Computed values

1. OsAl [Pm-3m], solute Mo atoms, rich limits from the elemental reference phases or the onset of spontaneous vacancy formation, neglecting secondary compound phases: PBEsol on r²SCAN geometries (remark: the same calculation in r2SCAN missed its lab check; this route is in doubt) activation energy for Os-vacancy-mediated diffusion at equilibrium under Os-rich conditions, referenced to the most stable site 5.21 eV, equilibrium E_a for Os-vacancy-assisted diffusion from the ground-state site, Al-rich 3.47 eV